DFT results

- Na2CuPd2O4 (Cm), metal: Na, role: anode: DFT (r2SCAN) average potential for sodium uptake down to 0.05 V 1.07 V, specific capacity for sodium down to 0.05 V 503 mAh/g, volume change on Na uptake down to 0.05 V 122 %